Sc₃PdN [Pm-3m]; DFT-r2SCAN; occupation n_3d per Sc atom 1.7; occupied Sc 3d band centre relative to EF -2.10 eV; occupation n_4d per Pd atom 9.3; occupied Pd 4d band centre relative to EF -2.97 eV; occupation n_2p per N atom 4.3; occupied N 2p band centre relative to EF -4.38 eV
Ir₅Pt [Cmmm]; DFT-r2SCAN; occupation n_5d per Ir atom 7.8; occupied Ir 5d band centre relative to EF -3.93 eV; occupation n_5d per Pt atom 8.8; occupied Pt 5d band centre relative to EF -4.47 eV
PbTmCuSe₃ [Pnma]; DFT-r2SCAN; occupation n_6s per Pb atom 2.0; occupied Pb 6s band centre relative to the VBM -7.84 eV; occupation n_6p per Pb atom 1.5; occupation n_5d per Tm atom 1.9; occupation n_3d per Cu atom 9.7; occupied Cu 3d band centre relative to the VBM -1.95 eV
Ca₂PuTiN₄ [P2/m]; DFT-r2SCAN; occupation n_2p per N atom 4.2; occupied N 2p band centre relative to EF -3.08 eV
C10H19NO [P21]; r²SCAN+rVV10; occupation n_2p per C atom 3.0; occupied C 2p band centre relative to the VBM -4.11 eV; occupation n_1s per H atom 0.7; occupied H 1s band centre relative to the VBM -4.60 eV; occupation n_2p per O atom 4.7; occupied O 2p band centre relative to the VBM -2.43 eV
MoP₃O₉ (molybdenum tris(metaphosphate)) [Cc]; r²SCAN+U; occupation n_4d per Mo atom 4.0; occupied Mo 4d band centre relative to the VBM -2.53 eV; occupation n_3p per P atom 1.0; occupied P 3p band centre relative to the VBM -7.00 eV; occupation n_2p per O atom 4.9; occupied O 2p band centre relative to the VBM -4.52 eV
Ba₂ScNpO₆ [Fm-3m]; r²SCAN+U; occupation n_5f per Np atom 3.6; occupied Np 5f band centre relative to the VBM -1.94 eV; occupation n_2p per O atom 4.9; occupied O 2p band centre relative to the VBM -3.15 eV
CsPtNpO₆ [Imma]; DFT-r2SCAN; occupation n_5f per Np atom 3.6; occupied Np 5f band centre relative to EF -2.04 eV; occupation n_2p per O atom 4.6; occupied O 2p band centre relative to EF -3.00 eV
Y₂Rh₅Ge₂Bi [P4/mbm]; DFT-r2SCAN; occupation n_4d per Y atom 2.0; occupied Y 4d band centre relative to EF -3.19 eV; occupation n_4d per Rh atom 8.4; occupied Rh 4d band centre relative to EF -2.89 eV; occupation n_4s per Ge atom 1.3; occupied Ge 4s band centre relative to EF -10.25 eV
NiRu₅Ga₆ [Immm]; DFT-r2SCAN; occupation n_3d per Ni atom 8.9; occupied Ni 3d band centre relative to EF -1.73 eV; occupation n_4d per Ru atom 7.5; occupied Ru 4d band centre relative to EF -2.07 eV; occupation n_4s per Ga atom 1.0; occupied Ga 4s band centre relative to EF -7.48 eV
BaSr3Ca4 [Pmn21]; DFT-r2SCAN; occupation n_5p per Ba atom 6.0; occupied Ba 5p band centre relative to EF -14.51 eV
RaEuF₅ [C2/c]; DFT-r2SCAN; occupation n_5d per Eu atom 1.0; occupied Eu 5d band centre relative to the VBM -3.15 eV; occupation n_4f per Eu atom 6.1; occupied Eu 4f band centre relative to the VBM -0.54 eV; occupation n_2p per F atom 5.6; occupied F 2p band centre relative to the VBM -2.33 eV
Sc₄GeBr₆ [Pbam]; r²SCAN+rVV10; occupation n_4p per Br atom 5.4; occupied Br 4p band centre relative to EF -5.17 eV
ZrSnTe [P4/nmm]; DFT-r2SCAN; occupation n_5s per Te atom 1.7; occupied Te 5s band centre relative to EF -12.15 eV; occupation n_5p per Te atom 4.4; occupied Te 5p band centre relative to EF -3.84 eV
Sc₃MgS [Pm-3m]; DFT-r2SCAN; occupation n_3d per Sc atom 2.0; occupied Sc 3d band centre relative to EF -1.35 eV; occupation n_3p per S atom 4.6; occupied S 3p band centre relative to EF -5.69 eV
CuSe₂O₅ (copper(II) diselenite) [Pbcn]; r²SCAN+U; occupation n_3d per Cu atom 9.1; occupied Cu 3d band centre relative to the VBM -3.61 eV; occupation n_4p per Se atom 2.0; occupied Se 4p band centre relative to the VBM -5.17 eV; occupation n_2p per O atom 4.8; occupied O 2p band centre relative to the VBM -3.17 eV